{"compound": "the reaction Ir(C2H4)2(acac)* → Ir(C2H4)(acac)* + C2H4* on Ir(211) precovered with 7.7 CO per nm²", "system": "1.82 nm² cell, acac: acetylacetonate", "method": "RPBE//rev-vdW-DF2", "remark": "DFT didn't follow the whole path; the reactant is unbound in this method, so this means little", "activation energy (Ea) relative to the adsorbed reactant state [eV]": 1.64}
{"compound": "near-interfacial V_Si center in an Al₂O₃-on-Si(001) stack", "system": "0.2 Å into the Si from interface 1, the upper (001) face of Si against Al2O3, at a site bonded to 2 O + 2 Si, Fermi level at the VBM of Si, against Si", "method": "HSE06", "remark": "one site in one model; includes a wider rearrangement of the stack; its rebonding leaves an atom further out short of a bond; not checked against measurements", "defect formation energy E_f for q = 0 [eV]": 0.97}